Simulation summary

When the reaction O-Si(OEt)3* + H2O → O-Si(OH)(OEt)2* + EtOH (co-reactant's ligand exchange; following O-H* + Si(OEt)4 → O-Si(OEt)3* + EtOH; the grafted Si is bonded to one O of the surface) on low-cristobalite SiO$_{2}$(101) with 4.9 single silanol groups per square nanometre (1.63 nm² simulation cell) is calculated with ωB97M-V//r2SCAN+rVV10 (remark: r2SCAN+rVV10 missed its lab check on barriers; a higher saddle may lie on the way; the saddle covers only part of the step), the activation barrier (from the adsorbed state) is 1.43 eV, the transition-state energy (relative to the separated reactants) is 0.76 eV and the reverse barrier (from the adsorbed products) is 0.83 eV.